With r2SCAN, we obtain for monoclinic MgZrFeGe2 (No. 12) a ⟨d_NN⟩ (Mg site, 10-fold coordination) of 2.863 Å.